DFT results

Within r2SCAN+rVV10, the coincidence interface of Mo(110) with two sheets of graphene (supercell with 16:22 surface unit cells, rotation angle 6.2°, in-plane strains in graphene of -0.1% and -2.6%) (remark: not checked against measurements; an idealized interface; a lower structure may exist; its electronic or magnetic state is unsure) is found to have a work of separation for cleavage within the Mo, with its interfacial layer left attached of 6.68 J/m^2. Within DFT (PBEsol), the coincidence interface of Mo(110) with N-terminated TiN(111) (14:13 lattice match, 0.8° rotation, strains of 0.2% and -2.7% in TiN) (remark: not checked against measurements; an idealized interface) is found to have a work of separation for cleavage within the Mo, with its interfacial layer left attached of 5.98 J/m^2.